First-principles data

At the DFT (PBEsol) level, a sheet of BiSbSeTe2 (+1.5% uniaxial strain in its plane, at right angles to a shortest lattice vector) shows an elastic strain energy of 1.181 meV per atom and a uniaxial stress (tension positive) of 0.909 N/m.
According to DFT (PBE), tetragonal ordered CsBr₀.₅Cl₀.₅ (P4/mmm) has a volume per atom of 39.9 Å^3/atom.